Simulation summary

Calculations on SnCd2HgS4 (I-4) with vdW-DF3-opt2 (remark: doubtful: it includes the strain energy of another functional's geometry) yield a SnHg₃S₄–SnCd₃S₄ mixing energy (I4̄2m endmembers as reference) of 1.760 meV/atom.
Calculations on the TlAuS₂ (1 0 0) surface (P4/mbm, #127) (slab thickness = 14.8 Å) with HISS+SOC yield a calculated lowest direct bandgap of 1.762 eV.